formula & space group & theory & lowest zone-center optical phonon frequency (negative if imaginary) [cm^-1] \\
\hline
Hf$_2$CuRh & P4/mmm, No. 123 & GGA-PBEsol & 81.12 \\
BeS & P-3m1, No. 164 & SevenNet-l3i5+D3(BJ) (machine-learned potential) & 152.0 \\